Simulation summary

Q: What does mBEEF give for Ti₅ZrHfSc in Amm2 (remark: doubtful: it includes the strain energy of another functional's geometry)?
A: The ΔEf is 0.04 eV per atom.